compound  case  method  remark  result
AsH3 adsorbed on the clean Ir(111) surface  molecular adsorption, coverage 0.98 nm⁻²  r²SCAN+rVV10  at best metastable, as a reacted form is lower in r2SCAN+rVV10  net charge of the adsorbed species by Bader partitioning 0.37 e; ΔΦ -0.92 eV
cyclo-C(CHC)CCCHCHCH_ads at the Mo(321) surface  -  rev-vdW-DF2  -  net charge of the adsorbed species by Bader analysis -2.49 e; adsorbate-induced work function change, one adsorbate per 1.11 nm² -0.38 eV; largest harmonic frequency of the adsorbed species 3086 cm-1
adsorbed SiBr2I on the silicon-terminated (210) surface of HfSi (indexed with b < c < a)  -  rev-vdW-DF2  -  net charge of the adsorbed species by Bader analysis -0.77 e; adsorbate-induced work function change, one adsorbate per 1.07 nm² 0.47 eV; largest harmonic frequency of the adsorbed species 388 cm-1
H adatom on Ru(0001) precovered with 7.5 H atoms per nm²  simulation cell of 1.59 nm² in the surface plane  rev-vdW-DF2  -  net charge of the adsorbed species by Bader analysis -0.25 e; Δφ on adsorption -0.01 eV; largest harmonic frequency of the adsorbed species 1130 cm-1
EtOH adsorbed on bare TiN(100)  molecular adsorption, coverage 0.86 nm⁻²  r²SCAN+rVV10  -  net charge of the adsorbed species by Bader partitioning -0.03 e; ΔΦ -0.39 eV
Zr(NEtMe)4 adsorbed on fluorinated monoclinic ZrO2(-111), with 18.0 F per nm²  molecular adsorption, coverage 0.75 nm⁻²  r²SCAN+rVV10  the surface is metastable, as it has a lower form; a bond of the surface opens  net charge of the adsorbed species by Bader partitioning 0.39 e; vacuum level shift ΔE_vac due to adsorption -2.23 eV
SbBr3/α-cristobalite SiO2(101), single-silanol density 4.9 nm⁻²  molecular adsorption, coverage 0.61 nm⁻²  r²SCAN+rVV10  -  net charge of the adsorbed species by Bader partitioning 0.02 e; vacuum level shift ΔE_vac due to adsorption 0.29 eV
Ta(HBr)NBr3(ads) on nitrogen-terminated ε-TaN(10-11)  -  rev-vdW-DF2  some starts fell apart, so it may be short-lived  net charge of the adsorbed species by Bader analysis -1.30 e; adsorbate-induced work function change, one adsorbate per 1.12 nm² -0.51 eV; largest harmonic frequency of the adsorbed species 2322 cm-1
MeOH adsorbed on diamond(100)-(2×1), with one H on each dimer atom  molecular adsorption, coverage 0.99 nm⁻²  r²SCAN+rVV10  -  net charge of the adsorbed species by Bader partitioning -0.02 e; vacuum level shift ΔE_vac due to adsorption 0.28 eV
Sn(NMe2)4 adsorbed on bare monoclinic HfO2(-111)  molecular adsorption, coverage 0.76 nm⁻²  r²SCAN+rVV10  -  net charge of the adsorbed species by Bader partitioning 0.05 e; vacuum level shift ΔE_vac due to adsorption -0.40 eV
Sn(NMe2)4 adsorbed on amorphous InGaZnO4 with 6.9 OH per nm²  molecular adsorption, coverage 0.86 nm⁻²  r²SCAN+rVV10  one small patch, and a learned potential made the glass; the surface is metastable, as it has a lower form; at best metastable, as a reacted form is lower in r2SCAN+rVV10  net charge of the adsorbed species by Bader partitioning 0.19 e; vacuum level shift ΔE_vac due to adsorption -0.83 eV